compound	space group	method	remark	formation energy referenced to the P2/c phases of HfTiO<sub>4</sub> and HfGeO<sub>4</sub> [meV atom⁻¹]
Hf<sub>2</sub>TiGeO<sub>8</sub>	P2	WC	doubtful: it includes the strain energy of another functional's geometry	-5.763